Calculated properties

Calculations on orthorhombic KGaO<sub>2</sub> (space group Pna2<sub>1</sub>, No. 33) with r²SCAN+rVV10 yield an electron band mass of 0.39 m₀.